Calculated properties

According to TASK, Sn_Si in the vicinity of the SiO2/Si3N4 heterointerface (1.2 Å into the amorphous SiO2 from interface 2, at a site bonded to 1 N + 3 O) (remark: one site in one model; the same calculation in HSE06 missed its lab check) has an E(0/-1) − EV, with EV of amorphous Si3N4 of 2.01 eV and an E(-1/-2) − EV, with EV of amorphous Si3N4 of 2.51 eV.